First-principles data

At the PBEsol on r2SCAN+rVV10 geometries level, a freestanding (100)-oriented ZrO$_{2}$ thin film 6 cation layers thick, cut from the ferroelectric orthorhombic Pca2_1 phase (polar axis [001], bare (1×2) slab, 2 Lu on Zr sites and 1 oxygen vacancy per 51 Å², dopants in the topmost cation layer) (remark: the same calculation in r2SCAN+rVV10 missed its lab check; the doped film is only metastable; the doped film is only metastable with the dopants in the middle; includes a rearrangement of a face with the dopants in the middle) shows a segregation energy from the film's middle (negative if favorable) of -0.258 eV per Lu.
At the PBEsol on r2SCAN+rVV10 geometries level, a vacuum-separated HfO$_{2}$ (101) slab containing 6 cation planes and constructed from the tetragonal structure (space group P42/nmc) (indexed using lattice constants 3.6 × 3.6 × 5.2 Å, uncoated, 1 V_O and 2 Hf-site Lu per lateral cell of 45 Å², dopants confined to the outermost cation plane) (remark: the same calculation in r2SCAN+rVV10 missed its lab check; the doped film is only metastable; includes the doped film's leaving its phase with the dopants in the middle) shows a segregation energy from the film's middle (negative if favorable) of 0.005 eV per Lu.
According to one-shot HSE06 on r2SCAN+rVV10 orbitals and geometries, an unsupported (101) thin film of I41/amd anatase TiO$_{2}$ with a thickness of 6 metal-atom layers (2×1 surface cell, unpassivated surfaces, 2 Lu_Ti and 1 V_O per 39 Å² supercell, dopants in the first (outermost) cation layer) (remark: the same calculation in r2SCAN+rVV10 missed its lab check) has a segregation energy from the film's middle (negative if favorable) of -0.056 eV per Lu.